r²SCAN with the gap of HSE06, with independent particles predicts that SiSeS (space group P3221) (gap: HSE06) has a thickness giving an optical density (OD) of 3 at a wavelength of 193 nm of 90 nm, a refractive index n of the film at 193 nm of 2.24 and a k (film, λ = 193 nm) of 1.15.
r²SCAN+D4 with the gap of HSE06, with independent particles predicts that Ag4Li2Te3 (space group P-3m1) (gap: HSE06) has a thickness giving an optical density (OD) of 3 at a wavelength of 193 nm of 52 nm, a refractive index n of the film at 193 nm of 1.50 and a k (film, λ = 193 nm) of 2.10.
r²SCAN with the gap of HSE06, with independent particles predicts that Zn3CdMg2Sr3Sb6 (space group P31m) (gap: HSE06) has a thickness giving an optical density (OD) of 3 at a wavelength of 193 nm of 49 nm, a refractive index n of the film at 193 nm of 0.87 and a k (film, λ = 193 nm) of 2.31.
r²SCAN+rVV10 with the gap of HSE06, with independent particles predicts that In4GaN5 (space group P42/mnm) (gap: HSE06) has a thickness giving an optical density (OD) of 3 at a wavelength of 193 nm of 91 nm, a refractive index n of the film at 193 nm of 2.21 and a k (film, λ = 193 nm) of 1.15.